vacuum-separated ZrO$_{2}$ (011) slab containing 8 cation planes and constructed from the non-centrosymmetric orthorhombic structure (space group Pca2_1), polar axis c, Δn(O²⁻) = +1 at the positive face and −1 at the negative face per 38 Å² cell | r2SCAN+rVV10 (remark: not checked against measurements; includes the effect of the field from its faces' net charge; the bare film is only metastable; it may have no barrier to the lower form; only metastable) | energy of the modified slab minus that of the bare slab, per pair of charges added to the faces: -0.049 eV